Calculated properties

Sb₂Te₃, recoiling Te atom, tetradymite structure, bonded to 6 Sb, 140-atom cell at 0 K, at r2SCAN+rVV10's lattice, kicked along [0.66 -1 0.34 -0.02], 48° from pointing at a bonded neighbour, on a line that passes 0.9 Å from the Te atom 4.2 Å ahead, one trajectory after a recoil of 15.7 eV by HSE06 on r2SCAN geometries (remark: not checked against measurements) => maximum potential energy along the trajectory relative to the perfect crystal 11.76 eV